## Tl3AsO4 in P63
DFT (r2SCAN) results
volume: 22 Å³/atom